AlN (P6₃mc), sulfur replacing nitrogen at the prismatic stacking fault on the (112̄0) plane, R = 1/2[11̄01], q = +1
functional: r2SCAN
remark: not checked against measurements
ΔE_seg (site adjacent to the fault plane, nearest position, negative = segregation favored): -0.423 eV

Ru (P6₃/mmc), Rh replacing Ru at the coherent twin interface with (101̄2) twin plane
functional: PBEsol on r2SCAN geometries
remark: not checked against measurements
segregation energy at the smaller site in the fault plane (negative = bound): 0.028 eV
E_seg at the most stable site near the fault, negative for binding: -0.069 eV

InAs (F-43m), Mn on In's site at the coherent twin boundary on (111), a rotation twin, charge -1
functional: HSE06 on r2SCAN geometries
remark: not checked against measurements
dopant segregation energy at the site closest to the fault plane, taken from the side of the polar fault with the lower dopant energy, negative values meaning segregation is favored: -0.002 eV
minimum segregation energy over sites near the planar fault, for the side of the polar fault on which the defect has the lower energy, negative if bound to the fault: -0.002 eV

one Mg atom filling a monovacancy 3.0 Å beneath the Mo(100) surface
functional: r2SCAN+rVV10 on rescaled rev-vdW-DF2 geometries
remark: the same calculation in rev-vdW-DF2 missed its lab check on pure metals; reference state: run without spin, though it may be magnetic
energy change on moving the impurity to this site from an equivalent site 4.6 Å below the surface: -0.58 eV